DFT results

Task: estimate the PET-OMAD-S (machine-learned potential) result for AuCa<sub>2</sub>SrN [P4/mmm].
Answer: formation energy per atom -0.71 eV/atom

Q: What does MACE-MPA-0 (machine-learned potential) give for PtZnMoTa [Pmmm]?
A: The formation energy per atom is -0.28 eV/atom.

Task: estimate the HSE06 hybrid DFT result for Sn<sub>2</sub>SrBaS<sub>4</sub> [P2/m] (remark: doubtful: it includes the strain energy of another functional's geometry).
Answer: formation energy per atom -1.26 eV/atom

Task: estimate the DFT (PBEsol) result for MgScGa2 [P4/mmm].
Answer: formation energy per atom -0.50 eV/atom